adsorbate-free Ru(0001), I atom (bonded to Ti, and to 3 Ru of the surface; one of 2 alike) of intact adsorbed TiI4, areal coverage of 0.99 per square nanometer | PBEsol ΔSCF on r2SCAN+rVV10 geometries (remark: its lab check passed, but had no case like this; partly dissociated, with a bond stretched by over 18%; at best metastable, as a reacted form is lower) | core-level I 3d5/2 binding energy (from the Fermi level, calibrated to one measured line) 620.14 eV